DFT results

## TiHfCN [P4/mmm], -0.8% uniaxial strain along [001]
LDA results
DOS within ~0.2 eV of EF: 0.300 states/eV per atom
⟨vF⟩: 6.499 10⁵ m/s

## Cd3B2Pb3C2 [P-6m2, hexagonal], 8 GPa
revPBE results
DOS within ~0.2 eV of EF: 0.349 states/eV per atom

## WV3Si2Ge2 [Pm, monoclinic], under +3% shear between [010] and [100]
optB88-vdW results
DOS within ~0.2 eV of EF: 0.650 states/eV per atom
energy relative to the unstrained structure: -0.016 meV/atom
τ: 0.072 GPa

## AgAlTe2 [Amm2, orthorhombic], 0.5 GPa
PBE+D3(BJ) results
DOS within ~0.2 eV of EF: 0.241 states/eV per atom
⟨vF⟩: 9.044 10⁵ m/s

## ZrTaInC [P-6m2, hexagonal]
r2SCAN results
DOS within ~0.2 eV of EF: 0.346 states/eV per atom

## VPtTe4 [P2/m, monoclinic]
PBEsol results
DOS within ~0.2 eV of EF: 0.597 states/eV per atom
spin polarisation of the electronic states near the Fermi level: 47.66 %
maximum local spin moment: 1.500 Bohr magnetons

## η2-AlCu
PBE results
DOS within ~0.2 eV of EF: 0.206 states/eV per atom

## TaWMoRu [F-43m, cubic], +3% (001) biaxial strain
PBE results
DOS within ~0.2 eV of EF: 0.868 states/eV per atom
⟨vF⟩: 3.454 10⁵ m/s
energy relative to the unstrained structure: 39.87 meV/atom
average in-plane stress (tensile positive): 12.68 GPa

## Si4Ge3 [C2/m, monoclinic]
PW91 results
DOS within ~0.2 eV of EF: 0.330 states/eV per atom

## Hf3Pt [P63/mmc], at 2.5 GPa
LDA (VWN) results
DOS within ~0.2 eV of EF: 1.017 states/eV per atom

## InBi [P4/nmm]
r²SCAN+D4 results
remark: doubtful: it relaxed to a cell whose proportions differ from the given one's by over 8%
DOS within ~0.2 eV of EF: 0.246 states/eV per atom
⟨vF⟩: 7.021 10⁵ m/s

## InNi3 [Pmmm, orthorhombic], same cell size and shape as PdNi3
LDA results
DOS within ~0.2 eV of EF: 0.886 states/eV per atom
⟨vF⟩: 2.875 10⁵ m/s

## BiTaSe4 [P-6m2, hexagonal], -3% (0001) biaxial strain
rev-vdW-DF2 results
DOS within ~0.2 eV of EF: 0.803 states/eV per atom

## Hf2ZrWSi4 [Pmm2, orthorhombic]
PBEsol results
DOS within ~0.2 eV of EF: 0.500 states/eV per atom

## Zn2PbSn [Pm, monoclinic], -1% (001) biaxial strain
PBE results
DOS within ~0.2 eV of EF: 0.402 states/eV per atom
⟨vF⟩: 11.17 10⁵ m/s
energy relative to the unstrained structure: 1.245 meV/atom
average in-plane stress (tensile positive): -0.816 GPa

## NbWCN [Pmm2], -3% biaxial strain in the (010) plane
r2SCAN results
DOS within ~0.2 eV of EF: 0.102 states/eV per atom
energy relative to the unstrained structure: 52.10 meV/atom
average in-plane stress (tensile positive): -26.73 GPa

## Ge3Sn [P-4m2, tetragonal]
PBE results
DOS within ~0.2 eV of EF: 0.064 states/eV per atom
modulus of rigidity (Hill average): 33.97 GPa
VRH Young's modulus: 83.65 GPa
elastic modulus C11: 100.1 GPa
elastic modulus C12: 20.04 GPa
elastic modulus C13: 35.19 GPa

## Ta3V3GaGe [R3, rhombohedral]
PBE results
DOS within ~0.2 eV of EF: 1.559 states/eV per atom

## Ti [Im-3m, cubic]
SCAN results
DOS within ~0.2 eV of EF: 2.091 states/eV per atom
⟨vF⟩: 3.208 10⁵ m/s

## LuNbSe4 [P-6m2, hexagonal], +0.5% (0001) biaxial strain
PBE results
DOS within ~0.2 eV of EF: 1.085 states/eV per atom

## HgBiO2 [P4mm, tetragonal], 4 GPa
PBE results
DOS within ~0.2 eV of EF: 0.982 states/eV per atom
⟨vF⟩: 1.658 10⁵ m/s

## Ta6RhPt [P4/mmm, tetragonal]
PBE results
DOS within ~0.2 eV of EF: 0.823 states/eV per atom

## Au3Ag3In2 [P-6m2, hexagonal]
PBEsol results
DOS within ~0.2 eV of EF: 0.346 states/eV per atom

## TiVO4 [I-4m2, tetragonal]
r2SCAN results
DOS within ~0.2 eV of EF: 0.546 states/eV per atom
spin polarisation of the electronic states near the Fermi level: 99.99 %
maximum local spin moment: 1.058 Bohr magnetons